## orthorhombic Ga2NiCa(001) slab [Cmcm], 10.3 Å slab
HSE06 results
remark: doubtful: it includes the strain energy of another functional's geometry
specific surface energy: 1.2 J/m2

## monoclinic PtSeTe(010) slab [P2_1/m], 9.8 Å slab
PBEsol results
specific surface energy: 1.0 J/m2

## La3Pt4Ge2 [C2/m], (110) surface, 8.0 Å film
BEEF-vdW results
remark: doubtful: it includes the strain energy of another functional's geometry
specific surface energy: 1.1 J/m2

## rhombohedral Ga4Ag2PdBa(10-10) slab [R-3m], 6.3 Å slab
vdW-DF3-opt2 results
remark: doubtful: it includes the strain energy of another functional's geometry
specific surface energy: 0.9 J/m2

## tetragonal Al2CuCo2(110) slab [I4/mmm], 8.0 Å slab
r²SCAN results
remark: doubtful: it includes the strain energy of another functional's geometry
specific surface energy: 1.7 J/m2

## rhombohedral Pt3Rh(11-20) slab [R-3m], 6.9 Å slab
r²SCAN+SOC results
remark: doubtful: it includes the strain energy of another functional's geometry
specific surface energy: 2.2 J/m2

## AgCd2AlS4 [I-42m], (100) surface, 11.5 Å film
r²SCAN results
specific surface energy: 0.7 J/m2

## HfTiNiSi2 [I-4m2], (100) surface, 7.6 Å film
PBEsol results
specific surface energy: 1.9 J/m2

## orthorhombic PdSr2O4(010) slab [Pbam], 9.8 Å slab
HSE06 results
specific surface energy: 1.5 J/m2

## tetragonal Hf3Mg5(110) slab [P4/mmm], 8.8 Å slab
r²SCAN results
specific surface energy: 1.3 J/m2

## rhombohedral Ni2RhBa2(11-20) slab [R-3m], 8.5 Å slab
SevenNet-0 (machine-learned potential) results
specific surface energy: 0.7 J/m2

## TiV3 [Cmcm], (110) surface, 9.9 Å film
HSE06 results
remark: doubtful: it includes the strain energy of another functional's geometry
specific surface energy: 2.3 J/m2